r²SCAN+rVV10 predicts that ScGe₃ (021) (space group #63) has a work function of 4.8 eV.
r2SCAN predicts that the (31-2) surface of Co8Ni3 (space group C2/m) has a work function of 5.0 eV.
r2SCAN predicts that InZn₂Zr₂ (201) (space group #127) has a work function of 4.3 eV.
r2SCAN gives orthorhombic Ni₂Ge (210) (spin-unpolarized) a work function of 4.9 eV.
PBEsol gives Nb₃ZrC₄ (011̄8) (space group #166) a work function of 3.6 eV.
r2SCAN predicts that Cu₂ZrSi₂ (110) (space group #139) has a work function of 4.6 eV.
r2SCAN predicts that AlTiAu₂ (111) (space group #225) has a work function of 4.6 eV.
r2SCAN gives Ga₁₂HfY₃ (112) (space group #123) a work function of 3.8 eV.
r2SCAN predicts that Ga₃MgTb (150) (space group #63) has a work function of 3.9 eV.
r2SCAN gives TaHf₅Ge₄ (100) (space group #83) a work function of 3.7 eV.
r2SCAN gives AlFe₄Si₃ (112) (space group #123) (spin-unpolarized) a work function of 4.9 eV.
r2SCAN predicts that TlTh₂ (332) (space group #140) has a work function of 3.5 eV.
r2SCAN gives Cu₂CaGe₂ (112) (space group #139) a work function of 4.3 eV.
LDA predicts that MoZrN (001) (space group #129) has a work function of 3.1 eV.
PBEsol predicts that Bi₃Sr₄ (100) (space group #220) has a work function of 2.9 eV.
r²SCAN+rVV10 predicts that IrSc₃O (110) (space group #63) has a work function of 3.4 eV.
r2SCAN predicts that Be₂Ti₃ (110) (space group #127) has a work function of 3.5 eV.
r2SCAN predicts that the (301) surface of Ti2ReB2 (space group P4/mbm) has a work function of 4.1 eV.
r2SCAN predicts that the (112) surface of HfNiSi2 (space group P4/nmm) (no spin) has a work function of 4.4 eV.
r²SCAN+rVV10 predicts that Hf₂Ge (112) (space group #140) has a work function of 3.7 eV.
r2SCAN predicts that Zn₃Na₂ (001) (space group #71) has a work function of 2.1 eV.
r2SCAN gives the (10-1) surface of Mn8FeNi9Al18 (space group C2/m) a work function of 4.5 eV.
r2SCAN gives Ti₂CaN₃ (010) (space group #71) a work function of 2.8 eV.
PBEsol predicts that the (112) surface of Mn4Si7 (space group P-4c2) (no spin) has a work function of 4.6 eV.
r2SCAN predicts that SnTe₅ (001) (space group #10) has a work function of 4.7 eV.
r2SCAN predicts that Rh₃BSb (101̄0) (space group #176) has a work function of 4.6 eV.
r2SCAN predicts that the (01-12) surface of Ti11IrB24 (space group R-3m) has a work function of 3.9 eV.
r2SCAN predicts that Zr₃AsN (130) (space group #63) has a work function of 3.5 eV.
r2SCAN predicts that CuNd₂Ge₃ (110) (space group #69) has a work function of 3.7 eV.
r2SCAN predicts that GaCuMn (101̄2) (space group #194) has a work function of 4.4 eV.
r²SCAN+rVV10 gives the (100) surface of NiOsSb6 (space group C2/m) (no spin) a work function of 4.5 eV.
r²SCAN+rVV10 gives Zr₃N₂ (112̄0) (space group #167) a work function of 3.4 eV.